| Crystal | Space group | Case | Theory | Remark | Result |
|---|---|---|---|---|---|
| reaction MoH2Cp2* → MoH2(cyclo[CCHCHCHCH])(Cp)* + H* on Mo(110) precovered with 4.6 NH per nm² | - | surface cell area 1.75 nm² | RPBE//rev-vdW-DF2 | an adsorbate's ring lies on the surface, and has nearly left its metal; the barrier may be too high, as the path starts above the reactants' lowest state | activation barrier from the adsorbed reactant 1.34 eV |
| the gas-phase dissociative electron attachment e⁻ + NbPhF4 → NbPhF3 + F⁻ | - | - | B2GP-PLYP-D3(BJ)//ωB97X-D3(BJ) | not checked against measurements | thermochemical threshold energy at 0 K 2.07 eV |
| N2 Ta1 Ti1 | No. 141 | vacancy-assisted Sn migration, ordered compound, not a random alloy, X_N–V_N pair (X = migrating atom) | PBEsol on r2SCAN geometries | the same calculation in r2SCAN missed its lab check | activation energy of diffusion at a fixed vacancy concentration 1.33 eV |
| amorphous Ga-Zn oxide (Ga:Zn = 1:2) | - | Zn atom (bonded to 4 O; 3.52 Å from the defect) at an O vacancy holding one H (charge +1; as H on metal; the missing O was bonded to 1 Ga and 2 Zn; nearest metals Ga at 1.7 Å, Zn at 2.0 Å, Zn at 2.1 Å, Ga at 3.0 Å and Zn at 3.4 Å) | r2SCAN | not checked against measurements; a learned potential made the glass; without the cell's charged background, about 0.2 eV higher per unit of positive charge; with the core hole its sign may differ | initial-state Zn 1s binding-energy shift (relative to its element's mean in the defect-free film) 0.09 eV; initial-state Zn 1s binding-energy shift (relative to the same atom without the defect) 0.07 eV |
| sellaite (MgF₂) | - | Ar interstitial defect (Arᵢ) | r2SCAN with HSE06 band edges | a lower state may be missing; a further charge may be stable | only stable charge 0.00 e |
| bare (111) face of Cu₂O | - | surface O atom (bonded to 3 Cu, and to Al of the adsorbate; 0.4 Å below the adsorbate-free surface's top heavy atom) beside reacted AlEt3 (split into C4H10Al (on Cu and O) and C2H5O (with O from the slab, with no bond to the surface)), coverage = 0.81/nm2 | r2SCAN+rVV10 | another termination may be more stable; the surface is metastable, as it has a lower form; other products may be lower | shortest bond length O-Cu 1.85 Å; longest bond length O-Cu 1.97 Å; bond length O-Al (to the adsorbate) 1.80 Å |
| gaseous Mg(OH)(dmap)⁺ | - | doublet, rearranged, cation of: (1-dimethylamino-2-propoxo)(hydroxo)magnesium | ωB97X-D3(BJ) | - | shortest Mg-O distance 1.740 Å; Mg-N distance 4.611 Å |
| cubic ZnS (F-43m) with Cl on 3.12% of the S sites (8.0×10²⁰ cm⁻³) | - | periodic array of neutral dopants, at the undoped r2SCAN lattice, no spin-orbit coupling | LAK on r2SCAN geometries | not checked against measurements | shift of the valence band edge on doping (aligned at the host's cores) -0.060 eV; spectral weight kept by the valence band edge 97 %; share of the valence band edge on Cl 0.6 %; shift of the conduction band edge on doping (aligned at the host's cores) -0.095 eV; spectral weight kept by the conduction band edge 98 %; share of the conduction band edge on Cl 1.9 % |
| argutite (GeO₂) | - | As on the Ge site complexed with an O vacancy (As_Ge–V_O), charge 0, spin 1/2, about Cs symmetry, nucleus: As with 5 O at 1.90 to 2.00 Å, part of the defect, 2.79 Å from the atom with the most spin | DD-PBE0 on HSE06 geometries | this charge is never the stable one | quadrupole coupling eQVzz/h of ⁷⁵As -113 MHz; net spin on the atom (in its Voronoi cell) 0.078 electrons |
| wurtzite AlN | No. 186 | B on the Al site complexed with C on the N site (B_Al–C_N), charge 0, spin 1/2, about C1 symmetry, nucleus: C with 1 B at 1.65 Å and 3 Al at 2.00 to 2.10 Å, part of the defect and with the most spin | PBEsol on HSE06 geometries | - | isotropic ¹³C hyperfine coupling a 34.1 MHz; axial ¹³C hyperfine coupling b (A∥ = a + 2b) 49.1 MHz; net spin on the atom (in its Voronoi cell) 0.550 electrons |
| Ni2 Si1 | No. 62 | one S atom captured by the Ni monovacancy, lowest-energy Ni site | r2SCAN | not checked against measurements; the small cell strains the interstitial, raising its energy; includes the vacancy's move to another kind of site | log10 of the vacancies per host atom needed to trap half of the S (100 °C) -33.0; log10 of the vacancies per host atom needed to trap half of the S (400 °C) -18.5; log10 of the vacancies per host atom needed to trap half of the S (800 °C) -11.7 |
| In-Zn-O in the amorphous phase (In:Zn at. ratio 1:5) | - | O atom (bonded to 4 Zn at 1.96 to 2.04 Å) (the lower in coupling of 2 such), defect-free, melt-quenched sample 5 | LAK on r2SCAN geometries | such values missed their lab check; a learned potential made the glass; the sign means little, as η is near 1 | quadrupole coupling C_Q of ¹⁷O -2.46 MHz |
| reaction Zr(CH3CH(CH2)CH3)Cp2Cl* → Zr(CH3C(CH2)CH3)Cp2Cl* + H* on Al-terminated D023-ZrAl3(110) | - | - | optB88-vdW//rev-vdW-DF2 | this method puts whole depositions too far uphill | reaction energy (each species adsorbed separately) 0.04 eV |
| monoclinic HfO₂ | No. 14 | Ca on the Hf site complexed with a Li interstitial defect (Ca_Hf–Liᵢ), charge 0, spin 1/2, about C1 symmetry, nucleus: O with 3 Hf at 2.11 to 2.15 Å and 1 O at 2.29 Å, 2.29 Å from the atom with the most spin | HSE06 | this charge is never the stable one | isotropic ¹⁷O hyperfine coupling a -57.3 MHz; axial ¹⁷O hyperfine coupling b (A∥ = a + 2b) -62.5 MHz; quadrupole coupling eQVzz/h of ¹⁷O -6.11 MHz; field-gradient asymmetry η 0.25; net spin on the atom (in its Voronoi cell) 0.383 electrons; net s spin on the atom (in its PAW sphere) 0.010 electrons |
| Al(CH₃CH(CH₂)CH₃)3Cl(a) → Al(CH₃CH(CH₂)CH₃)3(a) + Cl(a) on Al/Cu-terminated η2-CuAl(001) in the b < c < a setting | - | - | RPBE//rev-vdW-DF2 | this method puts whole depositions too far uphill; a pose with a barely broken bond is lower | reaction energy (each species adsorbed separately) -0.09 eV |
| theta-Al₂O₃ | - | Ga on the Al site complexed with Mg on the Al site (Ga_Al–Mg_Al), charge 0, spin 1/2, on the Al site with 4 O at a mean 1.77 Å and the Al site with 6 O at a mean 1.93 Å, about C1 symmetry, nucleus: Ga with 4 O at 1.82 to 1.84 Å, part of the defect, 4.23 Å from the atom with the most spin | HSE06 | HSE06, which gave the structure, may spread the hole too far | quadrupole coupling eQVzz/h of ⁶⁹Ga 17.0 MHz; field-gradient asymmetry η 0.85; net spin on the atom (in its Voronoi cell) 0.000 electrons |